Co2CrAl (Fm-3m): calculated and measured properties

### Band gap
| source | value | notes |
|---|---|---|
| DFT (LDA) | 0.00 eV | calculated |
| PBEsol+SOC | 0.00 eV | calculated |
| WC | 0.00 eV | calculated |
| optB86b-vdW | 0.00 eV | calculated |
| r2SCAN+rVV10 | 0.00 eV | calculated |
| DFT (PBEsol) | 0.00 eV | calculated |
| DFT (r2SCAN) | 0.00 eV | calculated |
| DFT (PBE) | 0.00 eV | calculated |
| PBEsol+DMFT | 0.00 eV | calculated |
| optB88-vdW | 0.00 eV | calculated |
| rSCAN | 0.00 eV | calculated |
| hybrid DFT (HSE06) | 0.00 eV | calculated |
| lab | 0 eV | L2_1, metallic, no gap |

### Lattice constant a
| source | value | notes |
|---|---|---|
| DFT (PBEsol) | 5.636 Å | calculated |
| DFT (r2SCAN) | 5.665 Å | calculated |
| lab | 5.74 Å | L2_1, polycrystal, annealed 1100 K, 5 d |

### Resistivity at 300 K
| source | value | notes |
|---|---|---|
| DFT (PBEsol) | 120 μΩ cm | calculated |
| lab | 57 μΩ cm | L2_1, polycrystal, annealed 1100 K |

### Net moment
| source | value | notes |
|---|---|---|
| PBEsol+SOC | 0.749 μB/atom | calculated |
| DFT (LDA) | 0.75 μB/atom | calculated |
| optB86b-vdW | 0.75 μB/atom | calculated |
| DFT (PBEsol) | 0.75 μB/atom | calculated |
| optB88-vdW | 0.75 μB/atom | calculated |
| hybrid DFT (HSE06) | 0.75 μB/atom | calculated |
| rSCAN | 0.751 μB/atom | calculated |
| r2SCAN+rVV10 | 0.75 μB/atom | calculated |
| DFT (PBE) | 0.75 μB/atom | calculated |
| WC | 0.75 μB/atom | calculated |
| DFT (r2SCAN) | 0.75 μB/atom | calculated |
| lab | 0.325 μB | saturation moment per atom, low temperature compared to Tc, SQUID magnetometry |